Simulation summary

## CuAl2 in I4/mcm, N-O pair (interstitial N and interstitial O), θ phase structure, 96-site supercell
r2SCAN results
remark: not checked against measurements
binding energy (of the most stable configuration found, positive if they attract): 0.150 eV

## one Pt atom on freestanding graphene containing a 55-77 Stone-Wales defect
rev-vdW-DF2 on r2SCAN+rVV10 geometries results
remark: the same calculation in r2SCAN+rVV10 missed its lab check
binding energy (at its deepest site, against the free atom, positive if bound): 2.51 eV
energy relative to the free atom (at the transition state for passing through): 1.59 eV
energy relative to an adatom on the pristine sheet (at its deepest site): -0.66 eV
energy relative to an adatom on the pristine sheet (at the transition state for passing through): 3.45 eV

## copper in Fm3̄m, cubic, substitutional In-Pd pair (both on Cu sites), supercell size: 108 sites
RPBE on rescaled r2SCAN geometries results
remark: the same calculation in r2SCAN missed its lab check on indium's pairs in Cu and Ag
binding energy (of the most stable configuration found, positive if they attract): 0.101 eV

## single Ir atom on freestanding monolayer h-BN with one B vacancy
rev-vdW-DF2 on r2SCAN+rVV10 geometries results
remark: the same calculation in r2SCAN+rVV10 missed its lab check
binding energy (at its deepest site, against the free atom, positive if bound): 9.65 eV
energy relative to the free atom (at the transition state for passing through): -7.52 eV
energy relative to an adatom on the pristine sheet (at its deepest site): -8.65 eV
energy relative to an adatom on the pristine sheet (at the transition state for passing through): -6.53 eV

## Cr on free-standing pristine 1L h-BN under +6% biaxial strain (tensile)
r2SCAN+rVV10 results
remark: this method missed its lab check
binding energy (at its deepest site, against the free atom, positive if bound): 0.34 eV
energy relative to the free atom (at the transition state for passing through): 3.70 eV
energy relative to bulk Cr (at its deepest site): 3.41 eV
energy relative to bulk Cr (at the transition state for passing through): 7.45 eV

## one Ta adatom on free-standing monolayer 1H-MoS₂ with one Mo replaced by Re
r2SCAN+rVV10 results
remark: this method missed its lab check; a lower state that displaces an atom of the sheet isn't counted
binding energy (at its deepest site, against the free atom, positive if bound): 6.08 eV
energy relative to bulk Ta (at its deepest site): 2.23 eV
energy relative to an adatom on the pristine sheet (at its deepest site): -2.96 eV

## aluminium in Fm3̄m, cubic, interstitial H paired with Ru substituting for Al, supercell: 108 sites, separation: 1.72 Å, shared host neighbors: none, Al neighbors of H: 3
PBEsol on rescaled r2SCAN geometries results
remark: not checked against measurements; takes r2SCAN's k-mesh correction, which is too large for this functional
binding energy (positive if they attract): -0.020 eV

## one Au atom on free-standing monolayer 1H-MoS2 with O in place of one S of the upper face
HSE06+rVV10 on r2SCAN+rVV10 geometries results
remark: the same calculation in r2SCAN+rVV10 missed its lab check
binding energy (at its deepest site, against the free atom, positive if bound): 0.80 eV
energy relative to the free atom (at the transition state for passing through): 4.48 eV
energy relative to an adatom on the pristine sheet (at its deepest site): 0.00 eV
energy relative to an adatom on the pristine sheet (at the transition state for passing through): 5.28 eV

## one Rh atom on free-standing monolayer 1H-MoTe2 with one Te vacancy in the upper face
HSE06+rVV10 on r2SCAN+rVV10 geometries results
remark: the same calculation in r2SCAN+rVV10 missed its lab check
binding energy (at its deepest site, against the free atom, positive if bound): 4.98 eV
energy relative to the free atom (at the transition state for passing through): -2.19 eV
energy relative to an adatom on the pristine sheet (at its deepest site): -2.18 eV
energy relative to an adatom on the pristine sheet (at the transition state for passing through): 0.61 eV

## one Ru atom on free-standing monolayer 1H-MoS2 with Nb in place of one Mo
HSE06+rVV10 on r2SCAN+rVV10 geometries results
remark: the same calculation in r2SCAN+rVV10 missed its lab check
binding energy (at its deepest site, against the free atom, positive if bound): 3.84 eV
energy relative to the free atom (at the transition state for passing through): -0.54 eV
energy relative to an adatom on the pristine sheet (at its deepest site): -1.35 eV
energy relative to an adatom on the pristine sheet (at the transition state for passing through): 1.95 eV

## one Ni atom on free-standing graphene with a Stone-Wales defect
r2SCAN+rVV10 results
remark: this method missed its lab check
binding energy (at its deepest site, against the free atom, positive if bound): 1.61 eV
energy relative to the free atom (at the transition state for passing through): 1.28 eV
energy relative to bulk Ni (at its deepest site): 3.24 eV
energy relative to bulk Ni (at the transition state for passing through): 6.13 eV
energy relative to an adatom on the pristine sheet (at its deepest site): -0.41 eV
energy relative to an adatom on the pristine sheet (at the transition state for passing through): 2.47 eV

## one Mn atom on defect-free freestanding single-layer 1H-MoTe₂
rev-vdW-DF2 on r2SCAN+rVV10 geometries results
remark: the same calculation in r2SCAN+rVV10 missed its lab check
binding energy (at its deepest site, against the free atom, positive if bound): 2.87 eV
energy relative to the free atom (at the transition state for passing through): 0.08 eV